Calculated properties

r2SCAN shifted to the HSE06 gap gives CaGeIrO5 (C2/c) a long-wavelength refractive index of 3.01, an ion-clamped dielectric constant of 9.07, an optical anisotropy Δn in the long-wavelength limit of 2.233, a birefringence value (Δn) at λ = 589 nm of 0.699, a direct absorption edge (α = 1 μm⁻¹) of 1.57 eV and a computed absorption edge offset above Eg of 0.06 eV.
DFT (r2SCAN) gives TiZrMnSe4 (Cm) a magnetization M of 0.4 μB per atom.
r2SCAN+U shifted to the HSE06 gap predicts that Mn2PbRb3F9 (P-3m1) has a long-wavelength refractive index of 1.56, an ion-clamped dielectric constant of 2.45, an optical constant n at 589 nm of 1.58, an optical anisotropy Δn in the long-wavelength limit of 0.003, a birefringence value (Δn) at λ = 589 nm of 0.002 and a constringence of 43.
DFT (r2SCAN) predicts that Ag3PSe4 (P-43n) has an average Bader charge of Ag of 0.37 e, an average Bader charge of P of 0.50 e and an average Bader charge of Se of -0.41 e.
r2SCAN+rVV10 shifted to the HSE06 gap gives RuBrCl3 (C2/m) a computed absorption edge offset above Eg of 0.15 eV, a direct absorption edge (α = 10 μm⁻¹) of 2.52 eV, an α_dir(589 nm) of 1.6 per μm and an ideal solar cell efficiency η (thickness L = 0.5 μm, direct absorption) of 18.4 %.
DFT (r2SCAN) predicts that Nb4Ta3 (I4/mmm) has an ε2 at 0.5 eV excluding the intraband (Drude) term of 12, an ε2 at 0.75 eV excluding the intraband (Drude) term of 6.2, an ε2 at 1 eV excluding the intraband (Drude) term of 6.8, an ε2 at 1.25 eV excluding the intraband (Drude) term of 8.8, an ε2 at 1.5 eV excluding the intraband (Drude) term of 9.4 and an ε2 at 2 eV excluding the intraband (Drude) term of 11.
DFT (r2SCAN) gives RuFe2Hf3 (P4/mmm) an elastic modulus c11 of 344 GPa, an elastic modulus c12 of 89.4 GPa, an elastic modulus c13 of 85.6 GPa, an elastic modulus c33 of 354 GPa, an elastic modulus c44 of 70.4 GPa and an elastic modulus c66 of 79.2 GPa.
r2SCAN+rVV10 predicts that NbTiSe4 (P2/m) has a Ti 3d PDOS per atom integrated over occupied states of 2.7, a band center ε_3d − EF of occupied Ti states of -2.96 eV, a Nb 4d PDOS per atom integrated over occupied states of 4.0, a Se 4p PDOS per atom integrated over occupied states of 4.4 and a band center ε_4p − EF of occupied Se states of -3.32 eV.
DFT (r2SCAN) gives Na3Yb2B3O9 (Amm2) a conduction-band effective mass along b of 15 m_0 and an electron effective mass along [001] of 41 m_0.
r2SCAN+rVV10 predicts that rock-salt thallous chloride has an enthalpy of formation of -1.2 eV atom⁻¹. Experimentally, TlCl (Pm-3m) has a formation enthalpy of -204.1 kJ/mol (298 K).
r2SCAN+U gives ordered Na1.5Li1.5TiF6 (P-1) a μ0M of 0.098 T.
hybrid DFT (HSE06) gives cobalt manganite (P1) a computed Eg of 2.0 eV.
DFT (r2SCAN) gives Pt9TaY2 (P4/mmm) a bulk modulus B0 of 210 GPa.
DFT (r2SCAN) predicts that In2AuSc (I4/mmm) has a density of states at the Fermi level of 0.33 per eV per atom.
r2SCAN shifted to the HSE06 gap predicts that RhAg2TlF8 (P2/m) has a long-wavelength refractive index of 1.91, an ion-clamped dielectric constant of 3.64, an optical constant n at 589 nm of 2.16, an optical anisotropy Δn in the long-wavelength limit of 0.215, a birefringence value (Δn) at λ = 589 nm of 0.401 and a direct absorption edge (α = 1 μm⁻¹) of 2.11 eV.
r2SCAN+rVV10 gives Sr3BaSb2O (I4mm) a shortest Sr–O bond length of 2.51 Å, a shortest Ba–O bond length of 3.37 Å, a shortest Ba–Sb bond length of 3.39 Å and a shortest Sr–Sb bond length of 3.42 Å.
r2SCAN+rVV10 gives Cs2SrNb6Cl18 (R-3) a shortest Nb–Cl bond length of 2.46 Å, a shortest Sr–Cl bond length of 2.88 Å and a shortest Cs–Cl bond length of 3.46 Å.
DFT (r2SCAN) predicts that Cu3PtTi8 (P4/mmm) has a density of states at the Fermi level of 0.42 per eV per atom.
r2SCAN shifted to the HSE06 gap gives Cr2K2HAsO10 (P3_221) a refractive index perpendicular to the c axis at 589 nm of 1.84 and a refractive index for 589 nm light polarised parallel to the c-axis of 1.91.
r2SCAN+rVV10 predicts that PdKCsBr4 (Pmmm) has a ∂Eg/∂p of -85.1 meV/GPa, a computed bandgap volume deformation potential αV of 1.14 eV, a computed aV (lowest direct gap) of 1.14 eV and a bulk modulus of 13.4 GPa.
DFT (r2SCAN) gives Mn8TaHf3 (P1) a magnitude of the spin contribution to the tantalum magnetic moment in the presence of SOC of 0.17 μ_B and a magnitude of the spin contribution to the manganese magnetic moment in the presence of SOC of 3.02 μ_B.
r2SCAN+rVV10 gives C10H14INO3 (P-1) an elastic modulus c11 of 15.9 GPa, an elastic modulus c12 of 9.2 GPa, an elastic modulus c13 of 10.1 GPa, an elastic modulus c22 of 18.7 GPa, an elastic modulus c23 of 8.7 GPa and an elastic modulus c33 of 21.2 GPa.
DFT (r2SCAN) gives Ga3Au2Ag2 (C2/m) an enthalpy of formation of -0.1 eV atom⁻¹.
DFT (r2SCAN) gives SnRh4La2As3 (P-4m2) a reflectance at 450 nm of 41 %, a reflectance at 550 nm of 43 %, a reflectance at 633 nm of 48 % and a reflectance at 650 nm of 50 %.